mBJ run on NaLiNb2O6 in #146, (0001) in-plane biaxial strain of +1.2% finished: m_h* (harmonic average over directions) = 3.617 m₀
PBE run on tetragonal SrHfO3, (001) biaxial strain, ε_∥ = -2.4%, ε_⊥ = 0 (remark: doubtful) finished: m_h* (harmonic average over directions) = 0.757 m₀, energy difference ΔE with respect to the unstrained lattice = 18.72 meV per atom
PBE run on Sn2CO6 in #21, P = 3 GPa (remark: doubtful) finished: m_h* (harmonic average over directions) = 5.834 m₀
PBE run on MnO2 in #102, (001) biaxial strain, ε_∥ = +2%, ε_⊥ = 0 (remark: doubtful) finished: m_h* (harmonic average over directions) = 2.295 m₀, energy difference ΔE with respect to the unstrained lattice = 10.08 meV per atom
PBE+D3 run on thortveitite-type In2Ge2O7 in C2/m, -1.2% uniaxial strain along [001] finished: m_h* (harmonic average over directions) = 1.281 m₀
GLLB-SC run on PbSnSSe in #6, (001) in-plane biaxial strain of -2% finished: m_h* (harmonic average over directions) = 0.569 m₀
PBEsol+U run on HfZrSi2O8 in Immm finished: m_h* (harmonic average over directions) = 1.664 m₀
r²SCAN run on RbScHf2O6 in #38, P = 2.5 GPa finished: m_h* (harmonic average over directions) = 1.753 m₀
GFN1-xTB (tight binding) run on GeSi4C5 in #160 finished: m_h* (harmonic average over directions) = 1.042 m₀
revPBE+D3(BJ) run on CsSrBr3 in #1 (remark: doubtful) finished: m_h* (harmonic average over directions) = 1.849 m₀
vdW-DF-cx run on CaCNAs in R3m finished: m_h* (harmonic average over directions) = 0.374 m₀
PBEsol+D3(BJ) run on Ga2SeS in #186, (0001) in-plane biaxial strain of -1.5% finished: m_h* (harmonic average over directions) = 0.310 m₀, energy difference ΔE with respect to the unstrained lattice = 4.549 meV per atom, mean in-plane stress σ_∥ (positive = tensile) = -2.113 GPa
PBE run on MgZn4S3Se2 in #160, +1.2% uniaxial strain parallel to [1-100] finished: m_h* (harmonic average over directions) = 0.390 m₀, energy difference ΔE with respect to the unstrained lattice = 0.674 meV per atom, uniaxial stress (tension positive) = 0.899 GPa
GLLB-SC run on GeSiP2 in #156 finished: m_h* (harmonic average over directions) = 0.509 m₀
r²SCAN run on Al3As2Sb in #119, -1.5% uniaxial strain parallel to [001] finished: m_h* (harmonic average over directions) = 0.243 m₀, energy difference ΔE with respect to the unstrained lattice = 1.232 meV per atom, uniaxial stress (tension positive) = -1.037 GPa
PBE+D3 run on AlBN2 in #187, P = 1.5 GPa finished: m_h* (harmonic average over directions) = 1.854 m₀